First-principles data

rev-vdW-DF2 run on the reaction CH2CHCHCH* → CHCHCHCH* + H* on Si-terminated hexagonal MoSi2(10-11) (remark: this method missed its lab check; the barrier may be far too high, as the path may not begin at the reactant's lowest pose) finished: energy barrier for the surface reaction from the adsorbed initial state = 0.82 eV